[r2SCAN] PtLa2Sr (R3m): shortest La–Pt bond length = 2.93 Å, shortest Sr–La bond length = 4.25 Å
[r2SCAN] InZn2AgSr (Imm2): shortest Ag–Zn bond length = 2.61 Å, smallest zinc–zinc separation d_min = 2.67 Å, shortest Zn–In bond length = 2.70 Å, shortest Sr–Ag bond length = 3.38 Å
[r2SCAN] Pt2RhGe4 (C2/m): shortest Pt–Ge bond length = 2.50 Å, shortest Rh–Ge bond length = 2.50 Å
[r2SCAN] ZnRh2V (Fm-3m): shortest Rh–Zn bond length = 2.59 Å, shortest V–Rh bond length = 2.59 Å
[r2SCAN+rVV10] TmPbRbCl6 (P312): shortest Tm–Cl bond length = 2.60 Å, shortest Pb–Cl bond length = 2.88 Å, shortest Rb–Cl bond length = 3.24 Å
[r2SCAN+rVV10] CrAg2BaSe4 (I222): shortest Cr–Se bond length = 2.33 Å, shortest Ag–Se bond length = 2.57 Å, shortest Ba–Se bond length = 3.37 Å
[r2SCAN+rVV10] PtGeF6 (C2/m): shortest Ge–F bond length = 1.72 Å, shortest Pt–F bond length = 2.00 Å
[r2SCAN] Y4BSe2S (I-4m2): shortest Y–B bond length = 2.55 Å, shortest Y–S bond length = 2.77 Å, shortest Y–Se bond length = 2.81 Å
[r2SCAN] FeBON (P4/nmm): shortest B–N bond length = 1.46 Å, shortest B–O bond length = 1.73 Å, shortest Fe–N bond length = 1.95 Å
[r2SCAN+rVV10] Ho5NiSb2 (Pnma): shortest Ho–Ni bond length = 2.69 Å, shortest Ho–Sb bond length = 3.06 Å
[r2SCAN] AcScP2O8 (P-3m1): shortest P–O bond length = 1.53 Å, shortest Sc–O bond length = 2.07 Å, shortest Ac–O bond length = 2.68 Å
[r2SCAN] GaSc3O (Pm-3m): shortest Sc–O bond length = 2.17 Å, shortest Sc–Ga bond length = 3.07 Å
[r2SCAN] ZnSc2YC (P4/mmm): shortest Sc–C bond length = 2.25 Å, shortest Y–C bond length = 2.45 Å, shortest Y–Zn bond length = 3.18 Å
[r2SCAN] NiCoY (P-6m2): shortest Co–Ni bond length = 2.28 Å, shortest Y–Co bond length = 2.97 Å
[r2SCAN+rVV10] Ba2ZnCoO2Te2 (P3m1): shortest Co–O bond length = 1.84 Å, shortest Zn–O bond length = 1.88 Å, shortest Ba–O bond length = 2.58 Å, shortest Co–Te bond length = 2.65 Å, shortest Zn–Te bond length = 2.69 Å
[r2SCAN+rVV10] Ga2HgTeSe3 (P1): shortest Ga–Se bond length = 2.42 Å, shortest Ga–Te bond length = 2.61 Å, shortest Hg–Se bond length = 2.68 Å
[r2SCAN] Sc6C2O3N (C2/m): shortest Sc–C bond length = 2.24 Å, shortest Sc–N bond length = 2.24 Å, shortest Sc–O bond length = 2.30 Å
[r2SCAN] Ga2InIr (Cmcm): shortest Ir–Ga bond length = 2.61 Å, shortest Ir–In bond length = 2.65 Å
[r2SCAN] Ga2Sr2BaGe2 (Immm): smallest gallium–gallium separation d_min = 2.50 Å, shortest Ga–Ge bond length = 2.57 Å, shortest Sr–Ga bond length = 3.34 Å, shortest Ba–Ga bond length = 3.50 Å
[r2SCAN] BaCo2AsP (I4mm): shortest Co–P bond length = 2.19 Å, shortest Co–As bond length = 2.31 Å, shortest Ba–P bond length = 3.38 Å
[r2SCAN+U] NpTl2RbF8 (I-4m2): shortest Np–F bond length = 2.20 Å, shortest Rb–F bond length = 2.82 Å, shortest Tl–F bond length = 2.82 Å
[r2SCAN] Ba2Au6AlSi (Immm): shortest Au–Si bond length = 2.47 Å, shortest Au–Al bond length = 2.53 Å, shortest Ba–Au bond length = 3.46 Å
[r2SCAN] TiPaScO6 (P-31c): shortest Ti–O bond length = 1.97 Å, shortest Sc–O bond length = 2.09 Å, shortest Pa–O bond length = 2.20 Å
[r2SCAN+rVV10] C16H12Cl3FeN2O2 (P-1): shortest H–C bond length = 1.08 Å, shortest N–C bond length = 1.28 Å, shortest C–O bond length = 1.31 Å, smallest carbon–carbon separation d_min = 1.38 Å, shortest C–Cl bond length = 1.74 Å, shortest Fe–O bond length = 1.91 Å
[r2SCAN] AlPt4Mg2Si3 (P-4m2): shortest Pt–Si bond length = 2.33 Å, shortest Pt–Al bond length = 2.50 Å, shortest Mg–Pt bond length = 2.95 Å
[r2SCAN] Ni3Al2Si (Cmmm): shortest Ni–Al bond length = 2.45 Å, shortest Ni–Si bond length = 2.45 Å
[r2SCAN] AgCoLa3 (Pnma): shortest La–Co bond length = 2.29 Å, shortest La–Ag bond length = 3.28 Å
[r2SCAN] AgCuF3 (P4/mbm): shortest Cu–F bond length = 2.00 Å, shortest Ag–F bond length = 2.50 Å
[r2SCAN+rVV10] In2BaSb2 (P63/mmc): smallest indium–indium separation d_min = 2.79 Å, shortest In–Sb bond length = 2.90 Å, shortest Ba–Sb bond length = 3.48 Å
[r2SCAN+rVV10] C28H26Si2 (P-1): shortest C–H bond length = 1.08 Å, smallest carbon–carbon separation d_min = 1.22 Å, shortest Si–C bond length = 1.83 Å
[r2SCAN] HfTaNb2 (Fm-3m): shortest Hf–Nb bond length = 2.91 Å, shortest Ta–Nb bond length = 2.91 Å
[r2SCAN] MgRhAu (Cmcm): shortest Mg–Rh bond length = 2.67 Å, shortest Mg–Au bond length = 2.81 Å